compound	space group	case	method	remark	volume [Å³/atom]
Li2FeNi3O8	R-3m, no. 166	-1.5% uniaxial deformation along [0001]	PBEsol	doubtful	9.1
ordered PtS1.4Se0.6	P3m1, no. 156	P3m1 ordering, 10% unlike pairs	rev-vdW-DF2	-	18.9
ordered Mg0.5Cd0.5Te	P-4m2, no. 115	-2.4% uniaxial deformation along [001]	PBEsol	-	33.6
LaLuY2O6	P3m1, no. 156	-	SevenNet-l3i5 (machine-learned potential)	-	14.3
Pb2TiZrO6	I4mm	-	PBE	-	14.2
Hf4CN3	Cmmm	-0.5% biaxial strain in the (001) plane	PBE	-	11.9
TaGe	F-43m, no. 216	-	PBEsol	-	24.3
Ta2Nb3N5	P-6m2	-1.5% biaxial strain in the (0001) plane	r2SCAN	-	10.6